Computed values

ZnNaK2F6, film, in (110) orientation,, ≈9-Å-thick layer | BEEF-vdW | calculated E_gap: 0.00 eV
Zr2PbC (space group P63/mmc), (11-20) surface, 6.7 Å film | vdW-DF | calculated E_gap: 0.00 eV
tetragonal AlRh2Sc3 (space group P4/mmm), (101) slab, 12.3 Å thick | PBEsol | calculated E_gap: 0.00 eV
Sr3CoC3N3 (space group P63/m) | evGW0@PBEsol | calculated E_gap: 2.38 eV